Crystal, Functional, Remark, 0 K thermochemical threshold energy [eV]
gas-phase ion-pair formation e⁻ + Sb(OMe) → Sb⁻ + OCH3⁺ (rearranged) + e⁻, PBE0-D3(BJ)//ωB97X-D3(BJ), not checked against measurements, 8.69